[HSE06 hybrid DFT] tungsten ditelluride (WTe2), 2D sheet, +1% in-plane biaxial strain: electron affinity = 3.47 eV
[SevenNet-l3i5 (machine-learned potential)] LaYAl2O6 (space group I-42m): volume = 10.8 Å^3/atom